Simulation summary

Task: estimate the PBEsol result for the band of the Ru-C stretch of CH bonded to two C and Ru (2 modes per cell) at the reacting site before the step O-Ru(EtCp)* + N2H4 → O-Ru(NHNH2)* + EtCpH (earlier: Ru(EtCp)(dmpd) binds at O-H and loses dmpd as Hdmpd; dmpd = 2,4-dimethylpentadienyl) on α-cristobalite SiO2(101) with a single-silanol density of 4.9 nm⁻² (lateral cell size 1.6 nm²) (remark: such values missed their lab check in r2SCAN+rVV10; another conformer than in r2SCAN+rVV10; less sure, as it couples to atoms that were held).
Answer: intensity-weighted harmonic frequency ΣI_iω_i/ΣI_i 450 1/cm